First-principles data

We ran r2SCAN+rVV10 on a C atom (bonded to 4 C) of intact adsorbed dicobalt hexacarbonyl tert-butylacetylene on (-111)-oriented monoclinic ZrO2 after surface hydroxylation (4.5 × 10¹⁴ OH/cm² in bridging sites) (coverage 0.75 per nm²) (remark: at best metastable, as a reacted form is lower) and found that its smallest bond length d(C–C) is 1.50 Å, its max. C-C bond distance is 1.54 Å and its height z (z = 0 at the top heavy atom of the adsorbate-free surface) is 3.8 Å.
When a C atom (in C4F3; bonded to 2 C and F) of reacted hexafluorobutadiene (split into 3 × F (on La) and C4F3 (on La and O)) on bare hexagonal La2O3(0001) (coverage 0.83 per nm²) is calculated with r2SCAN+rVV10 (remark: other products may be lower), the smallest bond length d(C–C) is 1.30 Å, the max. C-C bond distance is 1.46 Å, the C–F bond length is 1.36 Å and the height z (z = 0 at the top heavy atom of the adsorbate-free surface) is 3.0 Å.